Calculated properties

[GGA-PBEsol] NaAcTe2, (11-20) film, about 9 Å thick ({110} on the underlying cubic axes), with Bi for the outermost Ac: avg. NN distance rNN = 3.047 Å, thickness excluding van der Waals radii = 7.244 Å, nearest-neighbour separation between a substitutional atom and the host film = 2.953 Å